Simulation summary

According to SevenNet-0 (machine-learned potential), Ti4N4SO [Cm] (remark: doubtful: the cell and its end members may not have kept one structure) has a Ti2N2O–Ti2N2S mixing energy (Cmc21 endmembers as reference) of 3.762 meV atom⁻¹.